Calculated properties

optB88-vdW predicts that monoclinic HfZrCl4 (space group Pm) has an energy of mixing from ZrCl2 and HfCl2 in the R3m structure of -0.231 meV/atom.